DFT results

We ran r2SCAN on Cu at the (10-11)[1-210] symmetric tilt grain boundary in hcp Ru (substituting for Ru, 7.6 solute atoms per nm²) and found that its shortest Cu-Ru distance is 2.48 Å, its shortest Cu-Cu distance is 2.70 Å, its Bader charge of the Cu solute is 0.04 e and its expansion normal to the boundary, relative to the clean one is -0.17 Å.